First-principles data

DFT (LDA) run on yellow InI3, -3% (001) biaxial strain finished: energy relative to the unstrained cell = 4.861 meV/atom, mean in-plane stress, positive in tension = -0.708 GPa